Computed values

monoclinic Cu2GeHgSSeTe2 (space group Cm) by TPSS (remark: doubtful: it includes the strain energy of another functional's geometry) => Cu2HgGeS3Se–Cu2HgGeTe3Se mixing energy (Cm endmembers as reference) 20.61 meV per atom